| compound | symmetry | system | functional | remark | result |
|---|---|---|---|---|---|
| the second intermediate in the aqueous cleavage of the Si-O bond of SiF3-OSiH3 (a cluster model of SiO2) by HF2⁻ | - | 3 further explicit waters, etchant at 1 mol/L, associative path; at this point: adduct | B3LYP-D4/C-PCM | - | Si-O bond distance (bond to the leaving group) 1.797 Å |
| CH₂(ads) → CH(ads) + H(ads) on Si-terminated IrSi(011) (axes b < a < c) | - | - | harmonic transition-state theory on rev-vdW-DF2 | this method missed its lab check on barriers | log10 k_fwd (s⁻¹) at 200 °C 1.6; log10 k_fwd (s⁻¹) at 300 °C 3.6; log10 k_fwd (s⁻¹) at 400 °C 5.0; log10(k_rev/s⁻¹) at 300 °C, per site at unit coverages 9.1 |
| Mo(PF₃)* on the Mo/N-terminated β-Mo₂N(001) surface | - | - | rev-vdW-DF2 | - | shortest bond from adsorbate Mo to surface Mo 2.33 Å; smallest bond length between P of the adsorbate and Mo of the surface 3.05 Å; Mo–P bond distance in the adsorbate 2.36 Å; F–P bond distance in the adsorbate 1.60 Å |
| r-TiO₂ (rutile phase) | - | 25% of the full epitaxial strain for a RhO₂ substrate applied to a (111) film, C2/m symmetry, ideal rutile axes ordered a ≤ b | r²SCAN+rVV10 | not checked against measurements; its symmetry isn't settled | a-axis length 4.570 Å; cell parameter along the b axis 4.570 Å; cell parameter along the c axis 2.958 Å; V/Z 30.89 Å^3; maximum deviation from 90° of the angles between lattice vectors 0.4 deg |
| gas-phase reaction TaF(NH₂)⁻ → Ta(NH₂) + F⁻ | - | - | ωB97M-V//ωB97X-D3(BJ) | not checked against measurements; a ground state's spin is unsure | energy change on dissociation at 0 K 3.91 eV |
| gas-phase ion-pair formation e⁻ + SiMe3(NEt2) → SiMe2(NEt2)⁺ + CH3⁻ + e⁻ | - | - | PBE0-D3(BJ)//ωB97X-D3(BJ) | not checked against measurements | thermochemical reaction threshold ΔE(0 K) 9.14 eV |
| clean Si(001)-2×1 with rebonded SB steps | - | reaction AsH3(g) → AsH2* + H* (dissociative adsorption) at two neighbouring rebonded atoms at a step's foot (bare Si and bare Si), 4.73 nm² cell | RPBE//r²SCAN+rVV10 | not checked against measurements; a structure isn't fully relaxed; its electronic state is in doubt; the steps were kept buckled, though a level form with spins is lower in some methods | reaction energy from separated reactants to product -1.99 eV |
| monoclinic hafnium(IV) oxide | P2₁/c | vacancy on the O sublattice, 3-fold O site, q = 0, 1e20 cm⁻³ defects, isotropic average | r²SCAN + T-matrix and Boltzmann transport | this method missed its lab check; the host's anharmonic force constants fit less well than usual; a lower structure may have been missed; this charge state may not be the stable one | lattice thermal conductivity κ_L at room temperature for a boundary mean free path of 20 nm 4.98 W/m·K; lattice thermal conductivity κ_L at room temperature for a boundary mean free path of 100 nm 7.49 W/m·K; lattice thermal conductivity κ_L at room temperature for a boundary mean free path of 1000 nm 10.3 W/m·K |
| amorphous multicomponent oxide with In, Ga and Zn cations in a mole ratio of 3:2:1 | - | Zn atom (bonded to 4 O at 1.89 to 2.05 Å) (the higher in coupling of 2 such), defect-free, melt-quenched sample 2 | HSE06 on r²SCAN geometries | such values missed their lab check; a learned potential made the glass | C_Q (e²qQ/h) of ⁶⁷Zn 21.4 MHz |
| bare W(110) | - | surface W atom (bonded to 10 W, and to Cl of the adsorbate; level with the adsorbate-free surface's top heavy atom; one of 7 alike) beside reacted SiCl4 (split into ClSi (on W) and 3 × Cl (on W)), coverage 0.88 per nm² | r²SCAN+rVV10 | other products may be lower | smallest bond length d(W–W) 2.68 Å; maximum bond distance r_max(W–W) 3.14 Å; distance from surface W to the bonded Cl atom of the adsorbate 2.53 Å |
| AlMe3 adsorbed on β-Si3N4(0001) with 6.0 OH and 6.0 NH per nm² | - | undissociated, 0.67 molecules/nm² | RPA@PBEsol//r²SCAN+rVV10 | not checked against measurements; counts from the monomer, though the vapour can be largely dimers; the surface is metastable, as it has a lower form | E_slab+ads − E_slab − E_ads,free -0.95 eV |
| initially bare InP(110), after adsorbing 8.2 Cl per nm² | - | removal of one surface atom as InCl(g), 1.47 nm² cell | RPBE//r²SCAN+rVV10 | not checked against measurements; a rebuilt layer, which a real surface needn't reach; an upper bound | removal energy at the easiest site found, with any ligands taken from the surface 0.51 eV |